Computed values

crystal; symmetry; case; functional; remark; surface energy [J m-2]
(110) Hf2ScCaN4 surface; #74; 4.6 Å film; r2SCAN+D3(BJ)-ATM; -; 1.53
(001) Sn6Ni4Y surface; #121; 13.9 Å film; PET-OMat-S (machine-learned potential); -; 0.59
(110) CsCl-type AgLa surface; #221; 13.3 Å film; HSE06 hybrid DFT; doubtful: it includes the strain energy of another functional's geometry; 0.79
(11-20) CuLi3Cl4 surface; #160; 5.7 Å film; r2SCAN meta-GGA; -; 0.22
(11-20) GaB2P2Sb surface; #156; 7.2 Å film; GGA-PBEsol; -; 0.87
(010) Cu2NiRh surface; #12; 7.7 Å film; GGA-PBEsol; -; 2.36
(100) Pd2Mo surface; #63; 16.4 Å film; GGA-PBEsol; -; 2.55
(100) CdTl2GeS4 surface; #121; 7.7 Å film; r2SCAN meta-GGA; -; 0.20
(110) Pd2RuHf3 surface; #123; 6.8 Å film; GGA-PBEsol; -; 1.81
Ba6NO3F2; C2/m; (010) surface, 17.6 Å film; r2SCAN meta-GGA; -; 0.43
(11-20) TiCrSiN surface; #160; 4.3 Å film; GGA-PBEsol; -; 2.00
(001) Pt2YMg4 surface; #136; 8.9 Å film; PET-OMAD-S (machine-learned potential); -; 1.05
(11-20) NiMg2O3 surface; #164; 4.5 Å film; rigid-ion Morse (force field); -; 2.07
(101) Mg4CaBa5 surface; #123; 4.2 Å film; r2SCAN meta-GGA; -; 0.52
ScAuGa; P63/mmc; (11-20) surface, 8.8 Å film; r2SCAN meta-GGA; -; 1.56
Ta5WRu4; P4/mmm; (110) surface, 6.8 Å film; HSE06 hybrid DFT; doubtful: it includes the strain energy of another functional's geometry; 2.52
(100) Ga3Ni2Ca2 surface; #12; 8.9 Å film; MACE-MPA-0 (machine-learned potential); -; 0.84
(100) Al3Ag8 surface; #12; 8.8 Å film; MACE-MPA-0 (machine-learned potential); -; 0.93
BaSrZr2O6; I-42m; (100) surface, 5.8 Å film; rigid-ion Morse (force field); -; 1.78
(100) RuNiBaGe2 surface; #119; 4.0 Å film; HSE03; doubtful: it includes the strain energy of another functional's geometry; 1.17
(100) Cu2RhTi surface; #139; 7.1 Å film; GGA-PBEsol; -; 2.32
Zr6B2CS3; C2/m; (100) surface, 22.5 Å film; BEEF-vdW; doubtful: it includes the strain energy of another functional's geometry; 1.30
(110) CuPd2Ta surface; #123; 6.0 Å film; MACE-MPA-0 (machine-learned potential); -; 1.79
(010) Ga2Pd5Ba surface; #71; 10.6 Å film; GGA-PBEsol; -; 1.34